According to r2SCAN+rVV10, amorphous silicon magnesium oxynitride (Mg/(Si+Mg) = 0.31, N/(N+O) = 0.64) (remark: a learned potential made the glass) has a k_min(300 K) in the Cahill-Pohl model of 1.5 W m⁻¹ K⁻¹, a Cahill-Pohl minimum thermal conductivity at high temperature of 2.0 W m⁻¹ K⁻¹, a longitudinal wave velocity of 8.55 km/s and a shear wave velocity of 4.88 km/s.